Ge2Sb2SeSTe3 [Cm] by DFT-PBEsol → mean interatomic distance between selenium and its 5 nearest neighbouring atoms 2.875 Å, mean interatomic distance between sulfur and its 5 nearest neighbouring atoms 2.854 Å
ordered Li₃SbSe₂.₅S₀.₅ [P1] by DFT-PBEsol → mean interatomic distance between selenium and its 5 nearest neighbouring atoms 2.614 Å